P on Si's site next to interstitial H in alpha-quartz SiO2 in P3221 (charge +1, spin 1/2, about C1 symmetry) was studied in PBEsol on HSE06 geometries (remark: this charge is never the stable one), where its net unpaired spin on all hydrogen atoms combined equals 0.00 electrons, its net unpaired spin on all oxygen atoms combined equals 0.42 electrons, its net unpaired spin on all phosphorus atoms combined equals 0.57 electrons and its net unpaired spin on all silicon atoms combined equals 0.01 electrons.

N in place of one W atom in the top plane of the W(110) surface (N relaxes off the site) was studied in RPBE on rescaled rev-vdW-DF2 geometries (remark: the same calculation in rev-vdW-DF2 missed its lab check on pure metals; metastable, as the impurity lies lower away from the site), where its E_subst for N replacing W, with μ(N) = E(NH3, gas) − (3/2)E(H2, gas) and μ(W) = E(solid W) per atom equals 1.08 eV and its ΔE_seg (this site minus the equivalent site at 4.4 Å depth) equals -2.23 eV.

Within a mean-field microkinetic model on r2SCAN+rVV10//rev-vdW-DF2 (worse than guessing on published processes), thermal ALD of TaN on N-terminated ε-TaN(10-11) from TaCl5, then (CH3)2NNH2 (doses: 10 Pa for 2 s then 100 Pa for 10 s, with 5 s purges) (remark: this model missed its lab check; the model lacks some of a nitride's states, so a lack of growth may be false; saturation is unsure, as dense layers rebuild the surface; no growth of TaN, with solid C favoured; that may be false, as this functional puts deposition too far uphill; not yet steady) is found to have a net GPC (N, 300 °C) of -0.0052 atoms/nm² and a net GPC (Ta, 300 °C) of 0.00 atoms/nm².

the ionization equilibrium C4H4O4 ⇌ H⁺ + C4H3O4⁻ (aqueous) (ligand, in any protonation state: maleate) was studied in PBE0-D3(BJ)/SMD//B3LYP-D4 with no outer waters and a literature proton hydration energy (remark: the same calculation in ωB97M-V/SMD missed its lab check; the method's mean absolute error on like measurements is 3.8 log units), where its −log K_a at 25 °C equals 4.5.

In incorporated on the Si sublattice (InSi) in 4H-SiC in P63mc, hexagonal (4H polytype, charge 0, spin 1/2, on the hexagonal site of Si, about C1 symmetry, nucleus: In with 4 C at 2.10 to 2.18 Å, part of the defect, 2.18 Å from the atom with the most spin) was studied in PBEsol on HSE06 geometries, where its C_Q(¹¹⁵In) equals 225 MHz and its net spin within the atom's Voronoi cell equals 0.036 electrons.

Within optB88-vdW//rev-vdW-DF2, NH2* on Mo(111) (remark: the same calculation in rev-vdW-DF2 missed its lab check) is found to have a formation energy (reference species: NH3(g), H2(g)) of -1.25 eV.

a free-standing Hf0.5Zr0.5O2 slab (parent phase: tetragonal P42/nmc, orientation: (001), cation layers: 6) (3.6 x 3.6 x 5.2 Å reference cell for hkl, interleaved Hf and Zr planes, top and bottom surfaces each with 1 NH3 adsorbed per 26 Å² cell) was studied in r2SCAN+rVV10 (remark: not checked against measurements; the film left that phase as it relaxed, and what it became depends on the search), where its mean metal–ligand bond distance ⟨d⟩ in metal layer 1 numbered from the surface and averaged over the two faces equals 2.077 Å, its mean metal–ligand bond distance ⟨d⟩ in metal layer 2 numbered from the surface and averaged over the two faces equals 2.110 Å and its mean metal–ligand bond distance ⟨d⟩ in metal layer 3 numbered from the surface and averaged over the two faces equals 2.114 Å.

wurtzite GaN alloyed with Mg and Ge at 25% and 25% of the cation sites, respectively (unstressed, disorder represented by a single Ga24Mg12Ge12N48 quasirandom cell) was studied in GGA-PBEsol (remark: not checked against measurements), where its ε_⊥^S (static, E ⊥ c) equals 10.29 and its static relative permittivity ε_r along c at constant strain equals 11.31.

Within rev-vdW-DF2 on r2SCAN+rVV10 geometries, one Ar atom on free-standing monolayer h-BN with a triangular nine-atom hole (six B and three N) whose 9 rim atoms each carry one H (remark: r2SCAN+rVV10 missed its lab check on the few such cases measured; partly strain, at r2SCAN+rVV10's lattice constant) is found to have a permeation transition-state energy relative to the gas phase of 0.079 eV and an energy difference between the permeation transition state and the physisorbed state of 0.197 eV.

Within PBEsol ΔSCF on r2SCAN geometries, Si on La's site in hexagonal La2O3 in P-3m1 (charge -1, atom: O with 1 Si at 1.73 Å and 3 La at 2.51 to 2.75 Å, 1.7 Å from the defect) (remark: such values missed their lab check) is found to have an O 1s binding energy shift with respect to the corresponding site in the pristine bulk of 0.51 eV and an O 1s core-level shift with respect to the site-averaged pristine bulk value of 0.64 eV.

gaseous SbCl3(OH2) (name: aquatrichloroantimony) was studied in binary-encounter-Bethe (BEB) theory on Hartree-Fock orbitals with an ωB97M-V threshold (remark: not checked against measurements), where its 12 eV total electron ionisation (EI) cross-section equals 0.274 Å², its 15 eV total electron ionisation (EI) cross-section equals 1.89 Å², its 20 eV total electron ionisation (EI) cross-section equals 5.53 Å², its 30 eV total electron ionisation (EI) cross-section equals 10.5 Å², its 50 eV total electron ionisation (EI) cross-section equals 14.5 Å² and its 70 eV total electron ionisation (EI) cross-section equals 15.2 Å².

Within rev-vdW-DF2, dissociation of adsorbed CH2CH into CH2C* and H* on Al-terminated RuAl(100) (remark: this method missed its lab check) is found to have an E_TS − E_IS, with the adsorbed reactant as initial state of 0.97 eV.

An O atom (bonded to 2 In, 1 Ga and 1 Zn at 1.84 to 2.30 Å) in amorphous InGaZnO4 generated with a cooling rate of 270 K/ps (quenched sample no. 2, free of defects) was studied in r²SCAN (remark: such values missed their lab check; a learned potential made the glass), where its NQCC C_Q for ¹⁷O equals -3.05 MHz and its asymmetry parameter of the nuclear quadrupole interaction equals 0.64.

Rh(cyclo[C(CH2)CHCHCHCH])(chd) adsorbed on Rh(211) (chd: 1,3-cyclohexadiene) was studied in rev-vdW-DF2 (remark: a bond is so stretched that an adsorbate may be little more than its pieces), where its shortest Rh-Rh bond length at the adsorbate/surface interface equals 2.57 Å, its minimum adsorbate–surface C–Rh distance equals 2.12 Å, its length of the longest C-C bond within the adsorbed species equals 1.53 Å and its length of the Rh–C bond in the adsorbed state equals 2.12 Å.

Within LAK on r2SCAN geometries, the Shockley partial of 30° character in InAs in F-43m, cubic (Burgers vector 1/6⟨112⟩, line along ⟨110⟩, glide plane (111), core structure: glide set, with its core atoms paired along the line, dipole array with cores 21 Å apart) (remark: the same calculation in HSE06 missed its lab check; the cell has little or no gap, so it may not be converged) is found to have a highest occupied electronic state of the two cores, referenced to the bulk valence band edge (bulk E_g = 0.26 eV) of 0.30 eV and an energy of the lowest empty state with respect to the top of the bulk valence band, taken over both cores, at a bulk energy gap of 0.26 eV of 0.33 eV.

(cyclopentadienyl)tris(dimethylamido)hafnium adsorbed on a full inhibitor layer of pivalic acid (bound by tBuCOOH + NH2* → C5H9O2* + NH3; 3.4 per nm²) on amorphous Si3N4 with 4.3 NH2 and 4.3 NH per 100 Å² of surface (1.16 nm² periodic slab model) was studied in transition-state theory on ωB97M-V//r2SCAN+rVV10 (remark: not checked against measurements; one patch of a glass that a learned potential made; the slab has a lower form; with estimated vibrations), where its activation energy for molecular desorption from the Arrhenius equation at 250 °C equals 0.76 eV, its log10(k_des/s⁻¹) for molecular desorption at 150 °C equals 10.0, its log10(k_des/s⁻¹) for molecular desorption at 250 °C equals 11.8 and its log10(k_des/s⁻¹) for molecular desorption at 350 °C equals 12.9.